Q: What does DFT-r2SCAN give for FeTiHf (space group Imma)?
A: The number of 5d electrons per hafnium atom in filled states is 3.1, the E_F-referenced center of mass of the occupied Hf 5d partial DOS is -1.62 eV, the number of 3d electrons per titanium atom in filled states is 3.0, the E_F-referenced center of mass of the occupied Ti 3d partial DOS is -1.47 eV, the number of 3d electrons per iron atom in filled states is 6.8 and the E_F-referenced center of mass of the occupied Fe 3d partial DOS is -2.12 eV.

Q: What does DFT-r2SCAN give for IrRhCa4 (space group C2/c)?
A: The number of 4d electrons per rhodium atom in filled states is 9.0, the E_F-referenced center of mass of the occupied Rh 4d partial DOS is -1.67 eV, the number of 5d electrons per iridium atom in filled states is 8.9 and the E_F-referenced center of mass of the occupied Ir 5d partial DOS is -1.64 eV.